Task: estimate the r2SCAN meta-GGA result for an H atom (of a hydroxyl; nearest O at 0.970 and 2.01 Å; its O has Zn at 1.93 Å (which has 4 O), Zn at 2.01 Å (4 O)) at interstitial H (charge +1; as a hydroxyl; nearest metals Zn at 2.5 Å, Zn at 2.7 Å, Zn at 2.8 Å, Ga at 2.8 Å and Ga at 3.1 Å) in amorphous Ga-Zn-O with Ga:Zn = 1:2 (remark: such values missed their lab check, which had only other elements; a learned potential made the glass; includes a lasting rearrangement of the glass).
Answer: ²H quadrupole coupling constant C_Q 0.281 MHz and asymmetry parameter η of the electric field gradient tensor 0.08

Task: estimate the HSE06 on r²SCAN geometries result for an H atom (neighbours Zn at 1.72 Å (which has 3 O), In at 1.91 Å (5 O); nearest O at 2.80 and 2.87 Å) at an O vacancy holding one H (charge -1; as H on metal; the missing O was bonded to 2 In and 2 Zn; nearest metals Zn at 1.9 Å, In at 2.0 Å, In at 2.5 Å, Zn at 2.8 Å and In at 3.5 Å) in non-crystalline InGaZnO4 formed by cooling at 270 kelvin per picosecond (remark: such values missed their lab check, which had only other elements; a learned potential made the glass; metals trap two of the electrons, and in HSE06 such forms are almost never as stable as charge +1; includes a lasting rearrangement of the glass).
Answer: ²H quadrupole coupling constant C_Q 0.044 MHz and asymmetry parameter η of the electric field gradient tensor 0.72

Task: estimate the HSE06 on r²SCAN geometries result for an H atom (neighbours In at 1.82 Å (which has 5 O), In at 1.86 Å (4 O); nearest O at 2.49 and 2.58 Å) at interstitial H (charge -1; as H on metal; nearest metals In at 1.8 Å, In at 1.9 Å, Ga at 3.1 Å, In at 3.2 Å and In at 3.4 Å) in amorphous In-Ga-O with In:Ga = 3:1 (remark: such values missed their lab check, which had only other elements; a learned potential made the glass; usually not the lowest form at this charge; includes a lasting rearrangement of the glass).
Answer: ²H quadrupole coupling constant C_Q 0.082 MHz and asymmetry parameter η of the electric field gradient tensor 0.12

Task: estimate the r2SCAN meta-GGA result for an H atom (neighbours Ga at 1.83 Å (which has 4 O), In at 1.88 Å (4 O); nearest O at 2.47 and 2.67 Å) at an O vacancy holding one H (charge -1; as H on metal; the missing O was bonded to 2 In and 1 Ga; nearest metals Ga at 1.8 Å, In at 1.8 Å, In at 2.0 Å, Ga at 3.2 Å and Ga at 3.2 Å) in amorphous oxide with a metal composition of In:Ga:Zn = 1:3:2 (remark: such values missed their lab check, which had only other elements; a learned potential made the glass; it may ionize in a larger cell; metals trap two of the electrons, and in HSE06 such forms are almost never as stable as charge +1).
Answer: ²H quadrupole coupling constant C_Q 0.036 MHz and asymmetry parameter η of the electric field gradient tensor 0.87

Q: What does HSE06 on r²SCAN geometries give for an H atom (neighbours Zn at 1.53 Å (which has 3 O), In at 1.97 Å (5 O); nearest O at 2.52 and 2.65 Å) at interstitial H (charge -1; as H on metal; nearest metals Zn at 1.5 Å, In at 2.0 Å, In at 3.3 Å, Zn at 3.6 Å and In at 3.7 Å) in amorphous oxide with a metal composition of In:Ga:Zn = 1:1:2 (remark: such values missed their lab check, which had only other elements; a learned potential made the glass; usually not the lowest form at this charge; includes a lasting rearrangement of the glass)?
A: The ²H quadrupole coupling constant C_Q is 0.110 MHz and the asymmetry parameter η of the electric field gradient tensor is 0.06.

Task: estimate the LAK on r²SCAN geometries result for an H atom (neighbours Ga at 1.69 Å (which has 4 O), Ga at 1.93 Å (4 O), In at 2.42 Å (5 O); nearest O at 2.60 and 2.64 Å) at an O vacancy holding one H (charge +1; as H on metal; the missing O was bonded to 2 In and 2 Ga; nearest metals Ga at 1.8 Å, Ga at 2.0 Å, In at 2.3 Å, In at 2.4 Å and Ga at 3.4 Å) in amorphous oxide with a metal composition of In:Ga:Zn = 4:1:1 (remark: such values missed their lab check, which had only other elements; a learned potential made the glass).
Answer: ²H quadrupole coupling constant C_Q 0.056 MHz and asymmetry parameter η of the electric field gradient tensor 0.22

Task: estimate the LAK on r²SCAN geometries result for an H atom (of a hydroxyl; nearest O at 1.001 and 1.65 Å; its O has Ga at 1.87 Å (which has 4 O), In at 2.13 Å (5 O)) at interstitial H (charge +1; as a hydroxyl; nearest metals In at 2.5 Å, Ga at 2.5 Å, In at 2.6 Å, Ga at 3.0 Å and Ga at 3.0 Å) in amorphous In-Ga-Zn oxide (In:Ga:Zn = 1:2:1) (remark: such values missed their lab check, which had only other elements; a learned potential made the glass; includes a lasting rearrangement of the glass).
Answer: ²H quadrupole coupling constant C_Q 0.190 MHz and asymmetry parameter η of the electric field gradient tensor 0.16

Task: estimate the LAK on r²SCAN geometries result for an H atom (neighbours In at 1.84 Å (which has 6 O), In at 1.87 Å (5 O); nearest O at 2.73 and 2.74 Å) at an O vacancy holding one H (charge -1; as H on metal; the missing O was bonded to 2 In and 1 Ga; nearest metals In at 1.9 Å, In at 2.1 Å, Ga at 2.9 Å, In at 3.1 Å and Ga at 3.2 Å) in amorphous In-Ga-Zn oxide (In:Ga:Zn = 4:2:3) (remark: such values missed their lab check, which had only other elements; a learned potential made the glass; it may ionize in a larger cell; metals trap two of the electrons, and in HSE06 such forms are almost never as stable as charge +1; includes a lasting rearrangement of the glass).
Answer: ²H quadrupole coupling constant C_Q 0.070 MHz and asymmetry parameter η of the electric field gradient tensor 0.19

Q: What does LAK on r²SCAN geometries give for an H atom (of a hydroxyl; nearest O at 0.977 and 2.88 Å; its O has Zn at 2.01 Å (which has 4 O), Zn at 2.03 Å (4 O), Zn at 2.10 Å (4 O)) at interstitial H (charge -1; as a hydroxyl; nearest metals In at 2.3 Å, Zn at 2.4 Å, Zn at 2.5 Å, Zn at 2.5 Å and Zn at 2.6 Å) in amorphous In-Zn-O with In:Zn = 1:5 (remark: such values missed their lab check, which had only other elements; a learned potential made the glass; metals trap two of the electrons, and in HSE06 such forms are almost never as stable as charge +1)?
A: The ²H quadrupole coupling constant C_Q is 0.260 MHz and the asymmetry parameter η of the electric field gradient tensor is 0.04.

Q: What does HSE06 on r²SCAN geometries give for an H atom (of a hydroxyl; nearest O at 0.973 and 2.07 Å; its O has Zn at 1.94 Å (which has 4 O), Zn at 2.03 Å (4 O), In at 2.43 Å (6 O)) at interstitial H (charge -1; as a hydroxyl; nearest metals Zn at 2.3 Å, In at 2.5 Å, Zn at 2.5 Å, In at 2.6 Å and Ga at 2.7 Å) in amorphous In-Ga-Zn oxide (In:Ga:Zn = 2:1:2) (remark: such values missed their lab check, which had only other elements; a learned potential made the glass; it may ionize in a larger cell; metals trap two of the electrons, and in HSE06 such forms are almost never as stable as charge +1; includes a lasting rearrangement of the glass)?
A: The ²H quadrupole coupling constant C_Q is 0.268 MHz and the asymmetry parameter η of the electric field gradient tensor is 0.01.

Task: estimate the r2SCAN meta-GGA result for an H atom (of a hydroxyl; nearest O at 0.987 and 1.94 Å; its O has Ga at 1.97 Å (which has 5 O), Zn at 2.08 Å (4 O), In at 2.32 Å (3 O)) at interstitial H (charge -1; as a hydroxyl; nearest metals Ga at 2.4 Å, Zn at 2.4 Å, Ga at 2.6 Å, In at 2.8 Å and Zn at 2.9 Å) in amorphous oxide with a metal composition of In:Ga:Zn = 2:2:1 (remark: such values missed their lab check, which had only other elements; a learned potential made the glass; it may ionize in a larger cell; metals trap two of the electrons, and in HSE06 such forms are almost never as stable as charge +1).
Answer: ²H quadrupole coupling constant C_Q 0.231 MHz and asymmetry parameter η of the electric field gradient tensor 0.08

Task: estimate the HSE06 on r²SCAN geometries result for an H atom (of a hydroxyl; nearest O at 0.988 and 1.76 Å; its O has Ga at 1.93 Å (which has 5 O), Zn at 2.05 Å (5 O)) at interstitial H (charge -1; as a hydroxyl; nearest metals Ga at 2.4 Å, Ga at 2.5 Å, Zn at 2.5 Å, Ga at 2.7 Å and Ga at 2.9 Å) in amorphous Ga-Zn-O with Ga:Zn = 1:1 (remark: such values missed their lab check, which had only other elements; a learned potential made the glass; metals trap two of the electrons, and in HSE06 such forms are almost never as stable as charge +1; includes a lasting rearrangement of the glass).
Answer: ²H quadrupole coupling constant C_Q 0.222 MHz and asymmetry parameter η of the electric field gradient tensor 0.05

Task: estimate the r2SCAN meta-GGA result for an H atom (neighbours In at 1.77 Å (which has 4 O), In at 2.34 Å (5 O), In at 2.35 Å (5 O); nearest O at 2.43 and 2.68 Å) at an O vacancy holding one H (charge +1; as H on metal; the missing O was bonded to 4 In; nearest metals In at 2.0 Å, In at 2.3 Å, In at 2.4 Å, In at 2.4 Å and In at 3.4 Å) in amorphous oxide with a metal composition of In:Ga:Zn = 3:1:2 (remark: such values missed their lab check, which had only other elements; a learned potential made the glass; the structure isn't a minimum in HSE06; includes a lasting rearrangement of the glass).
Answer: ²H quadrupole coupling constant C_Q 0.050 MHz and asymmetry parameter η of the electric field gradient tensor 0.12

Task: estimate the r2SCAN meta-GGA result for an H atom (of a hydroxyl; nearest O at 1.015 and 1.50 Å; its O has Zn at 1.94 Å (which has 4 O), In at 2.06 Å (3 O)) at interstitial H (charge -1; as a hydroxyl; nearest metals Zn at 2.2 Å, Zn at 2.3 Å, In at 2.5 Å, Zn at 2.7 Å and Zn at 2.9 Å) in amorphous oxide with a metal composition of In:Ga:Zn = 1:1:4 (remark: such values missed their lab check, which had only other elements; a learned potential made the glass; metals trap two of the electrons, and in HSE06 such forms are almost never as stable as charge +1; includes a lasting rearrangement of the glass).
Answer: ²H quadrupole coupling constant C_Q 0.156 MHz and asymmetry parameter η of the electric field gradient tensor 0.16

Q: What does LAK on r²SCAN geometries give for an H atom (neighbours Zn at 1.62 Å (which has 3 O), Zn at 1.74 Å (3 O); nearest O at 2.55 and 2.61 Å; H at 2.19 Å) at an O vacancy holding two H (charge 0; as two H on metals; the missing O was bonded to 1 In, 1 Ga and 2 Zn; nearest metals Ga at 1.9 Å, Zn at 2.1 Å, Zn at 2.1 Å, In at 2.4 Å and Zn at 3.3 Å) in amorphous oxide with a metal composition of In:Ga:Zn = 2:1:3 (remark: such values missed their lab check, which had only other elements; a learned potential made the glass)?
A: The ²H quadrupole coupling constant C_Q is 0.082 MHz and the asymmetry parameter η of the electric field gradient tensor is 0.11.

Q: What does r2SCAN meta-GGA give for an H atom (neighbours In at 1.76 Å (which has 4 O), Zn at 1.93 Å (3 O); nearest O at 2.41 and 2.43 Å) at an O vacancy holding one H (charge -1; as H on metal; the missing O was bonded to 2 In, 1 Ga and 1 Zn; nearest metals In at 2.0 Å, Zn at 2.0 Å, Ga at 2.5 Å, In at 2.6 Å and Zn at 3.1 Å) in amorphous oxide with a metal composition of In:Ga:Zn = 1:3:6 (remark: such values missed their lab check, which had only other elements; a learned potential made the glass; the structure isn't a minimum in HSE06; metals trap two of the electrons, and in HSE06 such forms are almost never as stable as charge +1; includes a lasting rearrangement of the glass)?
A: The ²H quadrupole coupling constant C_Q is 0.061 MHz and the asymmetry parameter η of the electric field gradient tensor is 0.12.

Task: estimate the LAK on r²SCAN geometries result for an H atom (neighbours Zn at 1.66 Å (which has 3 O), Zn at 1.72 Å (3 O); nearest O at 2.71 and 2.72 Å) at interstitial H (charge -1; as H on metal; nearest metals Zn at 1.7 Å, Zn at 1.7 Å, Ga at 2.8 Å, Zn at 3.0 Å and In at 3.1 Å) in amorphous In-Ga-Zn oxide (In:Ga:Zn = 5:1:6) (remark: such values missed their lab check, which had only other elements; a learned potential made the glass; usually not the lowest form at this charge).
Answer: ²H quadrupole coupling constant C_Q 0.060 MHz and asymmetry parameter η of the electric field gradient tensor 0.38